According to HSE06 hybrid DFT, a Ba-for-Te substitution in paratellurite (tellurium dioxide) has a closest barium–oxygen distance, charge state 0 of 2.51 angstrom, a Ba off-site displacement, q = 0 of 0.65 angstrom, a closest barium–oxygen distance, charge state -2 of 2.54 angstrom and a Ba off-site displacement, q = -2 of 0.64 angstrom.